{"compound": "Ta(110)/Ca3PN(110) interface", "method": "r2SCAN+rVV10", "shortest film–substrate distance [Å]": 1.95, "interface dipole barrier [eV]": 4.13}
{"compound": "P-3m1 PtTe2(0001) on Fm-3m ZrO2(111)", "method": "r2SCAN+rVV10", "shortest film–substrate distance [Å]": 3.20, "interface dipole barrier [eV]": -0.0388}